r²SCAN+rVV10 predicts that CuSn2As3 [Cc] (remark: without scattering by electrons; metallic, and in good metals electrons carry most of the heat; the lattice part leaves out scattering by electrons, so may be too high) has a BTE-calculated LTC along the a axis at 300 K using r2SCAN of 12.45 W m-1 K-1, a lattice thermal conductivity along the b axis at 300 K (BTE, r2SCAN) of 11.50 W m-1 K-1, a c-axis lattice thermal conductivity at 300 K from the Boltzmann transport equation with r2SCAN of 12.00 W m-1 K-1, a Tr(κL)/3 of the isotopically pure material at 300 K (BTE, r2SCAN functional) of 12.18 W m-1 K-1 and a LTC in the direction of easiest heat flow at 300 K from the phonon Boltzmann equation at the r2SCAN level of 12.46 W m-1 K-1.
r²SCAN+rVV10 gives the (20-1) face of monoclinic CaGa6Te10 [C2, monoclinic] (remark: may be polar) a specific surface energy of 0.42 J m⁻².
r²SCAN predicts that tetragonal Mn3Al5 [P4/mmm, tetragonal] has an E_f of -0.24 eV atom⁻¹.
the Boltzmann equation for a metal (r²SCAN, scaled by Ziman's formula, with PBEsol's spin-orbit correction) predicts that trigonal HfTaN [P3m1, trigonal] has a phonon-limited resistivity at 77 K from the Ziman formula (r2SCAN, including any spin-orbit correction) of 2.66 μΩ cm.
Boltzmann equation in r²SCAN+rVV10, with In's mass set to 7 gives chalcopyrite LiInTe2 [I-42d] (temperature: 300, mass of: In, mass: 7.0) an average lattice thermal conductivity at 300 K (BTE, r2SCAN) with the atomic mass of one element changed of 5.40 W m-1 K-1, a lattice thermal conductivity along the most conductive direction at 300 K (BTE, r2SCAN, atomic mass of one element changed) of 6.43 W m-1 K-1, a r2SCAN BTE phonon thermal conductivity κph in the direction of poorest heat conduction at 300 K, with one element assigned a different mass of 4.88 W m-1 K-1, a ratio of maximum to minimum directional lattice thermal conductivity at 300 K from the Boltzmann transport equation with r2SCAN and an altered atomic mass for one element of 1.32, a κ_lat (avg., isotopically pure, 300 K, r2SCAN-BTE, mass of one element modified) of 5.56 W m-1 K-1 and a mean relative phonon linewidth at 300 K (BTE, r2SCAN, one element's mass changed) of 1.65 %.
HSE06 predicts that Tl3VO4 [Imm2] has a theoretical band gap Eg of 3.37 eV.
r²SCAN+U gives YMn3Al4O12 [Im-3] an E_f of -2.98 eV atom⁻¹.
HSEsol gives Hf(CN2)2 [Pbcn] a net magnetization of 0.00 Bohr magnetons per atom.
a fit to the RPA's screening (on r²SCAN's bands) predicts that rhombohedral ZnGa4As4S [R3m, rhombohedral] has a screening parameter μ of 1.20 Å⁻¹.
r²SCAN predicts that tetragonal Sr5In3 [I4/mcm, tetragonal] has a phonon-limited resistivity at 300 K along the most conductive direction (r2SCAN) of 85.63 μΩ cm.
r²SCAN+U gives trigonal Li2NiO2 [P-3m1, trigonal] a bulk modulus of 129 GPa.
r²SCAN+rVV10 gives monoclinic Sb3Te2S2 [C2/m, monoclinic] a plasma frequency ωp along a of 3.44 eV, an intraband plasma frequency for b-axis polarisation of 5.47 eV, a plasma frequency for light polarized along c of 2.00 eV and a maximum plasma frequency over all directions of 5.47 eV.
r²SCAN predicts that LaIrCu [Pnma] has a net magnetization of 0.00 Bohr magnetons per atom.
HSE06 predicts that HgCdS2 [Pna21] has an atomic volume of 25.7 Å³/atom.
r²SCAN gives orthorhombic TiPt4Zn3 [Pmma, orthorhombic] an atomic volume of 14.5 Å³/atom.
r²SCAN predicts that trigonal TlTi3S6 [P-3m1, trigonal] has a density of 4.37 g/cm3, a decomposition energy (negative if stable) of 39 meV per atom, a cohesive energy of 4.76 eV atom⁻¹ and a density of states at the Fermi level of 0.34 per eV per atom.
PBEsol predicts that rhombohedral SnP3 [R-3m, rhombohedral] has a bulk modulus of 50 GPa.
r²SCAN gives the (1-21) surface of V13Re2 [P-1] a specific surface energy of 2.75 J m⁻².
r²SCAN predicts that the (11-1) face of monoclinic HfTi5C3 [C2/m, monoclinic] has a work function φ of 4.48 eV.
r²SCAN predicts that the (001) face of tetragonal Pt2In [I41/amd, tetragonal] has a specific surface energy of 1.07 J m⁻².
r²SCAN gives AuZnGa [F-43m] an atomic volume of 18.4 Å³/atom.
r²SCAN predicts that the (001) face of scheelite-type HfGeO4 has a valence band maximum below the vacuum level of 7.88 eV.
r²SCAN predicts that the (10-14) face of rhombohedral Ba2SrTeO6 [R-3, rhombohedral] has a specific surface energy of 1.12 J m⁻².
r²SCAN+rVV10 predicts that the (10-2) surface of AgGe3Te4 [Pm] has a specific surface energy of 0.44 J m⁻².
r²SCAN gives rhombohedral Zn2InCr3S8 [R-3m, rhombohedral] (remark: without LO-TO splitting) a highest Γ-point phonon frequency of 380 cm^-1.
r²SCAN gives Sc3P2Te [P63/mmc] an atomic volume of 20.8 Å³/atom.
r²SCAN+rVV10 predicts that kesterite Ag2ZnGeS4 [I-4] has a net magnetization of 0.00 Bohr magnetons per atom.
r²SCAN gives alpha-CaGe2 an atomic volume of 23.4 Å³/atom.
r²SCAN gives cubic LuMg2 [Fd-3m, cubic] an unscreened plasma frequency ωp from the r²SCAN functional of 4.90 eV, a r2SCAN resistivity of a square wire of width 8 nm at 300 K of 31.3 μΩ cm, a phonon-limited resistivity at 77 K from the Ziman formula (r2SCAN) of 3.44 μΩ cm, a Drude relaxation time at 300 K (r2SCAN) of 11.2 fs, a r2SCAN phonon-limited TCR at 300 K of 0.353 % per K and a ρ_max/ρ_min over crystal directions in r2SCAN of 1.00.
r²SCAN predicts that the (210) surface of CaAgSb [Pnma] has a specific surface energy of 0.58 J m⁻².
r²SCAN gives MgRhSn2 [P42/mnm] a density of 6.77 g/cm3, a cohesive energy of 3.73 eV atom⁻¹ and a density of states at the Fermi level of 0.246 per eV per atom.
G0W0 from PBEsol predicts that SrCdBi2 [I4/mmm] (start: PBEsol) has a Fermi-level renormalisation factor Z from one-shot GW on PBEsol of 0.719, a reduction in band dispersion at EF by G₀W₀ corrections to PBEsol of -13 % and a width of the occupied bands in PBEsol-based single-shot GW of 5.30 eV.